Computed values

* α-cristobalite SiO2(101) with 4.9 single silanols per nm², band of the O-H stretch of hydrogen-bonded OH2 bonded to Mg (one mode per cell) at the reacting site before the step Mg-O-H* + HfCl4 → Mg-O-HfCl3* + HCl (earlier: MgCp2 binds at O-H and loses Cp as CpH, then H2O replaces the grafted group's Cp with OH, releasing CpH), 1.6 nm² cell: DFT (PBEsol) (remark: not checked against measurements; other bonds also changed, which the equation doesn't show) IR intensity per cell with the field normal to the surface 290 km/mol
* amorphous InGaZnO4 surface with 6.9 OH groups per nm², band of the rock of CH2 bonded to C and Zn (mixed with the rock of CH3 bonded to C; one mode per cell) at the reacting site before the step O-H* + O-ZnEt* → (O)2Zn* + C2H6 (earlier: ZnEt2 binds at O-H and loses Et as C2H6), in-plane cell area of 1.2 nm²: r2SCAN+rVV10 (remark: not checked against measurements; one small patch, and a learned potential made the glass) IR intensity per cell with the field normal to the surface 0.3 km/mol
* bare (111)-oriented Rh, band of the rock of CH2 bonded to C and two Rh (one mode per cell) at the reacting site before the step Et* + H* → C2H6 (earlier: C2H6 dissociates at a bond to H), in-plane cell area of 1.0 nm²: r2SCAN+rVV10 (remark: not checked against measurements) IR intensity per cell with the field normal to the surface 0.1 km/mol
* otherwise H-covered Si(001)-2×1, band of the wag of BH2 bonded to two Si (one mode per cell) at the reacting site after the step BH3(g) → BH2* + H* (at neighbouring atoms of two dimers in one row (bare Si and bare Si)), 2.4 nm² cell: DFT (PBEsol) (remark: not checked against measurements; the product may have lower forms) IR intensity per cell with the field normal to the surface 2.3 km/mol
* β-Si3N4(0001) surface terminated with 6.0 NH2 and 6.0 NH per nm², band of the umbrella of CH3 bonded to N (2 modes per cell) at the reacting site before the step N-Hf(NH2)(NEtMe)2* + NH3 → N-Hf(NH2)2(NEtMe)* + HNEtMe (earlier: Hf(NEtMe)4 binds at N-H and loses NEtMe as HNEtMe, then NH3 replaces the grafted group's NEtMe with NH2, releasing HNEtMe), in-plane cell area of 1.5 nm²: DFT (PBEsol) (remark: not checked against measurements) IR intensity per cell with the field normal to the surface 0.0 km/mol
* Si0.5Ge0.5(100), dimers OH-terminated on Si and H-terminated on Ge, alternating sides along the row, band of the symmetric C-H stretch of CH3 bonded to Si (3 modes per cell) at the reacting site after the step O-H* + SiMe3(NMe2) → O-SiMe3* + HNMe2, in-plane cell area of 1.2 nm²: rev-vdW-DF2 (remark: not checked against measurements; one random arrangement of the alloy; the product may have lower forms) IR intensity per cell with the field normal to the surface 3.2 km/mol
* Ge(100)-(2×1) with coadsorbed OH and H (one pair per dimer, all OH along one edge of the dimer row), band of the C-H stretch of CH2 bonded to C and N (mixed with the symmetric C-H stretch of CH3 bonded to N; the lower in wavenumber of 2 such; one mode per cell) at the reacting site after the step O-H* + Hf(NEtMe)4 → O-Hf(NEtMe)3* + HNEtMe, in-plane cell area of 1.3 nm²: r2SCAN+rVV10 (remark: not checked against measurements; the product may have lower forms) IR intensity per cell with the field normal to the surface 6.0 km/mol
* Ir(111)-(2×2)-O (fcc hollow, 1/4 ML), band of the bend of CH bonded to two C and Ru (the 2nd highest in wavenumber of 6 such; one mode per cell) at the reacting site after the step RuCp2 → Ru(C5H5)* + C5H5*, in-plane cell area of 1.0 nm²: rev-vdW-DF2 (remark: not checked against measurements; the product may have lower forms) IR intensity per cell with the field normal to the surface 0.0 km/mol
* bare (110)-oriented Mo, band of the O-H stretch of OH bonded to three Mo (one mode per cell) at the reacting site before the step OH* → O* + H* (earlier: OH is adsorbed alone), in-plane cell area of 1.1 nm²: r2SCAN+rVV10 (remark: not checked against measurements) IR intensity per cell with the field normal to the surface 46 km/mol
* bare (100)-oriented Cu, band of the rock of CH3 bonded to N (the 2nd highest in wavenumber of 4 such; one mode per cell) at the reacting site after the step SiMe3(NMe2) → SiMe3* + NMe2*, in-plane cell area of 1.0 nm²: r2SCAN+rVV10 (remark: not checked against measurements; the product may have lower forms) IR intensity per cell with the field normal to the surface 0.0 km/mol
* bare (0001)-oriented Ru, band of the C-C stretch of CH bonded to two C and Ru (mixed with the bend of CH bonded to two C and Ru; the highest in wavenumber of 3 such; 2 modes per cell) at the reacting site before the step C5H5* → C5H4* + H* (earlier: Cp is adsorbed alone), in-plane cell area of 1.0 nm²: DFT (PBEsol) (remark: not checked against measurements) IR intensity per cell with the field normal to the surface 0.0 km/mol
* hydroxylated m-HfO2(-111) (2.3 terminal OH and 2.3 μ-OH per nm²), band of the antisymmetric deformation of CH3 bonded to C (4 modes per cell) at the reacting site after the step O-H* + GaEt3 → O-GaEt2* + C2H6, in-plane cell area of 1.3 nm²: DFT (PBEsol) (remark: not checked against measurements; the product may have lower forms; rough, from few k-points) per-cell infrared absorption intensity summed over x and y in the surface plane 17 km/mol
* hydroxylated alpha-Al2O3 (0001) carrying 15.3 × 10¹⁴ bridging OH/cm², band of the rock of CH2 bonded to C and Ru (mixed with the bend of OH bonded to two Al; twist of CH2 bonded to C and Ru; the 3rd highest in wavenumber of 3 such; one mode per cell) at the reacting site after the step Ru(dmbd)(CO)3 → Ru(dmbd)(CO)2* + CO (dmbd = 2,3-dimethylbutadiene), in-plane cell area of 1.4 nm²: r2SCAN+rVV10 (remark: not checked against measurements; the product may have lower forms) IR intensity per cell with the field normal to the surface 2.3 km/mol